Simulation summary

We ran ωB97M-V//ωB97X-D3(BJ) on gaseous Zn(EtCp)⁺ (cation of: (ethylcyclopentadienyl)zinc) and found that its lowest-energy spin multiplicity is 1. We ran binary-encounter-Bethe (BEB) theory on Hartree-Fock orbitals with an ωB97M-V threshold on gaseous GaHI2 (name: hydridodiiodogallium) (remark: not checked against measurements) and found that its Maxwellian electron-impact ionization rate coefficient at Te = 2 eV is 6.5e-16 m³/s, its Maxwellian electron-impact ionization rate coefficient at Te = 3 eV is 4.8e-15 m³/s, its Maxwellian electron-impact ionization rate coefficient at Te = 5 eV is 2.7e-14 m³/s and its Maxwellian electron-impact ionization rate coefficient at Te = 10 eV is 1.2e-13 m³/s. When an O vacancy with added 2 H near the interface of orthorhombic Hf0.5Zr0.5O2(100) on amorphous SiO2 (0.3 Å deep in the o-phase Hf0.5Zr0.5O2, relative to interface 1) is calculated with r²SCAN (remark: one site in one model; the passivant doesn't stay bonded at the defect; not checked against measurements), the binding energy (positive if bound) relative to 2 separate atoms of interstitial H 2.8 Å into the amorphous SiO2 (Fermi level at the VBM of orthorhombic Hf0.5Zr0.5O2) is -0.02 eV. When CO2 on the Si-terminated IrSi(011) surface (axes b < a < c) is calculated with optB88-vdW//rev-vdW-DF2 (remark: the same calculation in rev-vdW-DF2 missed its lab check), the ΔE_ads (negative for stable adsorption) is -0.95 eV and the E_f [H2O(g)/CH4(g)/H2(g) reference] is 0.93 eV. When a single H2O inserted as an intact molecule or an OH pair into an a-InGaZnO4 model cooled at 270 K/ps (charge 0, as two hydroxyls, with O bonded to Ga at 1.85 Å, In at 2.09 Å, and O bonded to Zn at 1.96 Å, Zn at 2.01 Å, Zn at 2.15 Å) is calculated with r²SCAN (remark: a learned potential made the glass), the wavenumber of the highest harmonic normal mode of the defect in a frozen host is 3667 cm^-1 and the mean Bader atomic charge QB of the specified O atoms is -1.28 e. When an O atom (in Cl2HMoO2; bonded to Mo, and to Si and Ge of the surface) of reacted MoO2Cl2 (split into Cl2MoO (on Ge and H) and O (on Ge and Si)) on Si0.5Ge0.5(100) with Si–OH and Ge–H on every dimer, alternating sides along the dimer row (at a coverage of 0.82/nm²) is calculated with HSE06 ΔSCF on r²SCAN+rVV10 geometries (remark: its lab check passed, but had no case like this; one random arrangement of the alloy; other products may be lower), the oxygen 1s ionisation energy referred to the adsorbate-free surface's vacuum level after calibration against a single measured line is 535.69 eV. We ran r²SCAN on r²SCAN+rVV10 geometries on one triplet O2 molecule in amorphous SiO2 of ordinary density, built by bond switching (at one cell's lowest site, centred 3.25 Å from the nearest atom of the undisturbed glass, closest contact O to O 3.19 Å) (remark: not checked against measurements; the glass is a bond-switching model; the search can miss sites where the gas takes an electron or reacts) and found that its insertion energy (from the gas phase, negative when bound) is -0.11 eV. When flat, uncovered (210) face of RuAl in the CsCl structure, ending in a layer of Ru atoms (primitive surface unit cell) is calculated with r²SCAN + Boltzmann transport (remark: this method missed its lab check on pure metals), the non-specularity 1 − p of electron scattering (0 if specular) is 0.703, the current-direction-averaged slope of film resistivity versus inverse thickness per surface, thick-film limit is 7.10 μΩ cm nm, the Δρ·d per surface, thick-film limit, I ∥ [001] is 1.45 μΩ cm nm, the Δρ·d per surface, thick-film limit, I ∥ [1-20] is 12.75 μΩ cm nm, the 1 - p, unrelaxed (0 for a specular surface) is 0.693 and the resistivity increase due to surface scattering times film thickness, per surface, for thick films with specularity set to zero is 10.10 μΩ cm nm. We ran transition-state theory on HSE06-D3(BJ)//r²SCAN+rVV10 with a ωB97M-V cluster correction on the reaction SiH3CH3(g) → SiH2CH3* + H* (dissociative adsorption) at two bonded surface atoms (bare Si and bare Si) on H-terminated Si(110) except at the reaction site (surface supercell of 1.25 nm²) (remark: r2SCAN+rVV10 missed its lab check on barriers) and found that its log10 r (r in s⁻¹ per free site), from the gas phase at 1 Torr and 400 °C is 1.4, its log10 r (r in s⁻¹ per free site), from the gas phase at 1 Torr and 600 °C is 1.4, its log10 r (r in s⁻¹ per free site), from the gas phase at 1 Torr and 800 °C is 1.5, its log10 r (r in s⁻¹ per free site), from the gas phase at 1 Torr and 1000 °C is 1.6, its common logarithm of the rate constant in s⁻¹ for the adsorbed reactant to cross the barrier at 400 °C is 8.7 and its common logarithm of the rate constant in s⁻¹ for the adsorbed reactant to cross the barrier at 600 °C is 9.5. We ran DD-RSH-CAM on the B_Ba defect in tetragonal perovskite TiBaO3 (remark: the perfect host is probably unstable at 0 K; this method missed its lab check on levels) and found that its photoluminescence linewidth at 300 K for recombination of a valence-band hole with the defect in charge state 0 is 0.77 eV. We ran PBE0-D3(BJ)/SMD//B3LYP-D4 on the breaking of the Si-N bond in a cluster model of SiCN, Si(OH)3-NHSi(CH3)3, on reaction with OH⁻ in the aqueous phase (with 3 extra explicit water molecules and 1 M etchant, via an associative route) (remark: this method missed its lab check; ωB97M-V's Si-N barriers are far below those from measured etch rates) and found that its Gibbs energy of activation at 25 °C taken as the largest increase from the reactants or any preceding minimum is 60.5 kJ mol⁻¹ and its lg(k/s⁻¹) per bond from Eyring theory at 25 °C and c(etchant) = 1 mol/L is 2.2. When the F_C defect in 4H-SiC (4H polytype, charge +2, spin 1/2, on the quasi-cubic site of C, about Cs symmetry, nucleus: Si with 3 C at 1.82 to 1.85 Å and 1 F at 1.87 Å, 3.52 Å from the atom with the most spin) is calculated with r²SCAN on HSE06 geometries (remark: this charge is never the stable one), the atomic spin population (Voronoi partitioning) is 0.035 electrons. We ran r²SCAN on RPBE geometries on the Ni vacancy at the 1/2⟨110⟩ edge dislocation in Ni [Fm-3m] (Burgers vector 1/2⟨110⟩, line along ⟨112⟩, glide plane (111), one defect per 8.7 Å of line) (remark: this method missed its lab check) and found that its segregation energy to the dislocation, sign chosen so that positive means attraction is 0.44 eV. When the gas-phase reaction Hf(CH3O)(MeCp)2(CH3) + HOSiH2OSiH2OH → Hf(OSiH2OSiH2OH)(CH3O)(MeCp)2 + CH4 (second reactant: a molecular model of a pair of neighbouring silanols; surface modeled: silica) is calculated with ωB97M-V//ωB97X-D3(BJ) (remark: not checked against measurements), the ΔH of reaction at 298 K is -213.7 kJ mol⁻¹, the free enthalpy of reaction ΔrG at 100 °C and 1 bar is -186.1 kJ mol⁻¹, the free enthalpy of reaction ΔrG at 200 °C and 1 bar is -177.7 kJ mol⁻¹, the free enthalpy of reaction ΔrG at 300 °C and 1 bar is -169.0 kJ mol⁻¹ and the free enthalpy of reaction ΔrG at 400 °C and 1 bar is -160.0 kJ mol⁻¹. When an O atom (bonded to 1 In and 2 Ga; 2.54 Å from the defect) at an O vacancy holding one H (charge +1; as H on metal; the missing O was bonded to 1 In and 3 Ga; nearest metals Ga at 2.0 Å, In at 2.3 Å, Ga at 2.4 Å, Ga at 2.9 Å and In at 3.6 Å) in amorphous oxide of In and Ga in the atomic ratio 1:5 is calculated with r²SCAN (remark: not checked against measurements; a learned potential made the glass; without the cell's charged background, about 0.2 eV higher per unit of positive charge; with the core hole its sign may differ), the initial-state chemical shift of the O 1s binding energy from its mean in the defect-free film is 0.40 eV and the O 1s binding energy shift in the initial-state approximation, relative to the same atom without the defect is 0.17 eV. We ran optB88-vdW//rev-vdW-DF2 on ScCl adsorbed on Al/Sc-terminated Al3Sc(111) precovered with 13.8 Al per nm² (1.16 nm² cell) (remark: the same calculation in rev-vdW-DF2 missed its lab check on clean surfaces) and found that its formation energy (reference species: Sc(s), HCl(g), H2(g)) is -1.98 eV and its change in adsorption energy relative to the clean surface (positive = weaker binding) is 0.40 eV. We ran HSE06 on an O vacancy with added 2 F near the interface of amorphous Al2O3 on amorphous InGaZnO4 (2.4 Å into the amorphous InGaZnO4 from interface 1) (remark: one site in one model; a nearby site is lower; a lower state of another sort isn't counted; a lower structure may be missing; not checked against measurements) and found that its BE (positive if bound) vs. 2 separate interstitial F 6.3 Å into a-InGaZnO4, EF set at the a-InGaZnO4 VBM is -2.63 eV and its interstitial-F binding energy (positive if bound) relative to 2 separate F_i 6.3 Å into amorphous InGaZnO4, Fermi energy at the a-InGaZnO4 gap center is 2.62 eV. We ran RPBE//rev-vdW-DF2 on the reaction NiCp(NO)* + H* → Ni(NO)* + CpH* on Si-terminated NiSi2(111) (remark: this method puts whole depositions too far uphill) and found that its reaction energy relative to isolated adsorbed species, without coadsorbate interactions is -0.55 eV. We ran optB88-vdW//rev-vdW-DF2 on SiH3Cl* → SiH2Cl* + H* on the Ni/Si-terminated NiSi(010) surface (lattice parameters b < a < c) (remark: not checked against measurements) and found that its reaction energy relative to isolated adsorbed species, without coadsorbate interactions is -0.57 eV. We ran PBEsol on r²SCAN geometries on Si on Ta's site in amorphous Ru37Ta37N26 (mean over sites) (remark: not checked against measurements; a learned potential made the glass; only 2 sites gave a value) and found that its substitutional energy with respect to bulk silicon and bulk tantalum is 1.45 eV. When one F atom replacing one O atom in amorphous In-Ga oxide (In:Ga atomic ratio 1:2) (original O-site coordination: 1 Ga + 2 In at 1.84, 2.11 and 2.19 Å, respectively) is calculated with HISS (remark: a learned potential made the glass; not checked against measurements; one site in one model), the E_CBM - E(+1/−1) is 0.07 eV. We ran DD-PBE0 on N on O's site in amorphous In-Ga oxide (In:Ga = 1:1) (at an O site originally bonded to In at 2.05 Å, In at 2.06 Å, In at 2.09 Å) (remark: a learned potential made the glass; not checked against measurements, and a related check on crystals missed; a single hole may be bound too weakly; one site in one model) and found that its effective correlation energy U_eff is -0.03 eV. When the reaction CH2CH* + O* → CH2C* + OH* on the Cu(111) surface is calculated with rev-vdW-DF2 (remark: this method missed its lab check), the activation energy Ea (reference: reactants adsorbed separately) is 0.91 eV. We ran r²SCAN on the Li_Si defect in beta-Si3N4 [No. 176] (q = -3) and found that its interatomic separation r(Li-N) for the 4 N atoms closest to Li is 1.90 Å and its stretching force constant between lithium and each of its 4 nearest nitrogen atoms is 4.3 eV/Å². When non-polar orthorhombic HfO2 (space group Pbcn) co-doped with 3.12 cat.% Gd and 3.12 cat.% Nb (unstressed, disorder represented by a single Hf30GdNbO64 quasirandom cell) is calculated with r²SCAN+rVV10, the mean Bader charge on Gd atoms is 2.23 e, the mean Bader charge on Hf atoms is 2.74 e, the mean Bader charge on Nb atoms is 2.90 e and the mean Bader charge on O atoms is -1.36 e. We ran a collision-limit estimate on ωB97M-V//PBE0-D3(BJ) on the gas-phase reaction Cu(acac)(thf) → Cu(acac) + THF (acac: acetylacetonato, thf: tetrahydrofuran) (remark: not checked against measurements) and found that its upper limit of log10 k∞ (k∞ in s⁻¹) at 200 °C is 9.0, its upper limit of log10 k∞ (k∞ in s⁻¹) at 300 °C is 10.6 and its upper limit of log10 k∞ (k∞ in s⁻¹) at 400 °C is 11.7. When the oxidation of the Ge–H bond in GeF3-H by HO2⁻ in water (microsolvated by 3 additional H2O, c(etchant) = 1 mol/L, oxidation in multiple steps) is calculated with PBE0-D3(BJ)/SMD//B3LYP-D4 (remark: this method missed its lab check; ωB97M-V's barriers for Ge and SiGe are far above those from measured etch rates), the ΔG‡(25 °C, largest rise from reactants or any earlier minimum, incl. off-path) is 103.7 kJ mol⁻¹ and the lg(k/s⁻¹) per bond from Eyring theory at 25 °C and c(etchant) = 1 mol/L is -5.4. When Be-doped polar orthorhombic HfO2 (Pca2₁) with Be on 3.12% of cation sites and charge-compensating vacancies on 1.56% of O sites ((111) film, +2% epitaxial strain, one Hf31BeO63 SQS supercell) is calculated with r²SCAN+rVV10 (remark: not checked against measurements), the unit-cell parameter a is 5.280 Å, the unit-cell parameter b is 5.077 Å and the cell length c is 5.060 Å. When gaseous IrF5 (name: iridium pentafluoride) is calculated with ωB97M-V//ωB97X-D3(BJ) (remark: not checked against measurements), the vertical first electron affinity is 4.62 eV, the adiabatic electron affinity is 5.08 eV and the VDE (anion) is 5.39 eV. When a surface W atom (bonded to 10 W, and to Cl of the adsorbate; level with the adsorbate-free surface's top heavy atom) beside intact adsorbed MoO2Cl2 on pristine W(110) (at a coverage of 0.88/nm²) is calculated with PBEsol ΔSCF on r²SCAN+rVV10 geometries (remark: its lab check passed, but had no case like this; partly dissociated, with a bond stretched by over 18%; at best metastable, as a reacted form is lower), the W 4f7/2 XPS peak position on a Fermi-referenced binding-energy scale calibrated with one measured line is 31.29 eV and the tungsten 4f7/2 core-electron binding energy shift (ΔCEBE) from the same level in the substrate is -0.10 eV. We ran PBEsol + Boltzmann transport with electron-phonon scattering on TiAl3-type Pd3Ta (remark: the same calculation in r2SCAN missed its lab check) and found that its ρa(295 K), phonon-limited is 8.71 micro-ohm cm, its ρc(295 K), phonon-limited is 11.7 micro-ohm cm, its resistivity due to phonon scattering at T = 295 K (1/σ_avg, with σ averaged over directions) is 9.51 micro-ohm cm and its electron mean free path at 295 K, ρλ/ρph is 15.6 nm. We ran r²SCAN+rVV10 with PBEsol's Born charges and ε∞ on a (101)-oriented TiO2/HfO2 superlattice in the rutile structure (2 cation layers alternating with 1, unstressed P21/c phase, parent rutile axes, single-domain state at 0 K, strain held fixed) (remark: this method missed its lab check; the rutile cell can't hold a distortion that may lower it; undoped rutile TiO2 comes out much too soft) and found that its lowest principal static k-value is 72.1, its intermediate principal static dielectric constant is 196 and its static relative permittivity εr (maximum principal value) is 230.